Bi3Sb9Se10Cl2Te6 in P1, triclinic (close pair) was studied in r2SCAN+D3(BJ), where its shortest distance between the two Cl atoms equals 3.607 Å.
Within DFT-r2SCAN, Ni6V6O19Cl2 in P1, triclinic (far pair) (remark: doubtful) is found to have a shortest distance between the two Cl atoms of 4.654 Å.